First-principles data

Crystal & Space group & Theory & Optical dielectric constant & Lattice contribution to the static dielectric constant & Refractive index n & n_max − n_min & Normal-incidence reflectivity from ε∞ & Electronic polarizability αe [Å³ per formula unit] \\
\hline
vanadium(III) phosphate & Pnma, no. 62 & r2SCAN+U and HSE06 & 3.28 & 4.45 & 1.81 & 0.106 & 0.083 & 7.22 \\